Simulation summary

monoclinic ZrO2 (space group P2_1/c), Si_Zr–F_i, q = -1 by DFT (r2SCAN) -> atoms-in-molecules (AIM) charge of one zirconium atom 3.7 Å from the defect's center 2.65 e, atoms-in-molecules (AIM) charge of one oxygen atom 3.7 Å from the defect's center -1.37 e, atoms-in-molecules (AIM) charge of one oxygen atom 3.8 Å from the defect's center -1.29 e, atoms-in-molecules (AIM) charge of one oxygen atom 4.4 Å from the defect's center -1.29 e